First-principles data

According to N12, Ti3TaC in Pm-3m has a softest optical mode frequency at q = 0 (negative if unstable) of 135.0 1/cm.

According to DFT (PBEsol), CuO in P4_2/mmc (-2.4% uniaxial strain along [100], other dimensions held) has a softest optical mode frequency at q = 0 (negative if unstable) of 167.4 1/cm.

According to DFT (LDA), Rb2O in P4_2/mnm has a softest optical mode frequency at q = 0 (negative if unstable) of -35.22 1/cm.

At the hybrid DFT (HSE06) level, ordered In0.25Ga0.75P0.75As0.25 in R3m (-1.5% biaxial strain in the (0001) plane) shows a softest optical mode frequency at q = 0 (negative if unstable) of 46.99 1/cm.

At the hybrid DFT (HSE06) level, ScSrAs in P4/nmm shows a softest optical mode frequency at q = 0 (negative if unstable) of 72.44 1/cm.

At the DFT (PBEsol) level, Hg3Zn2Se2Te3 in Imm2 shows a softest optical mode frequency at q = 0 (negative if unstable) of 12.92 1/cm.

At the r2SCAN+D3(BJ) level, Sr4OSe3 in Pmmm shows a softest optical mode frequency at q = 0 (negative if unstable) of -129.2 1/cm, a direction-averaged optical dielectric constant of 4.600 and a directionally averaged long-wavelength refractive index of 2.145.

According to SevenNet-0 (machine-learned potential), NbZnLaPbO6 in R3 has a softest optical mode frequency at q = 0 (negative if unstable) of 79.27 1/cm.

According to DFT (PBEsol), TiRhCuGa in F-43m (+1.2% biaxial strain in the (111) plane) has a softest optical mode frequency at q = 0 (negative if unstable) of 104.8 1/cm.

According to DFT (PBEsol), ZrCaK2S4 in P2/m has a softest optical mode frequency at q = 0 (negative if unstable) of 76.07 1/cm.

According to DFT (PBEsol), YCdRbBr5Cl in P1 (+1% uniaxial strain along [001]) has a softest optical mode frequency at q = 0 (negative if unstable) of 29.95 1/cm, a direction-averaged optical dielectric constant of 3.100 and a directionally averaged long-wavelength refractive index of 1.761.

At the DFT (r2SCAN) level, ordered In0.25Ga0.75P0.25As0.75 in P3m1 shows a softest optical mode frequency at q = 0 (negative if unstable) of 43.82 1/cm.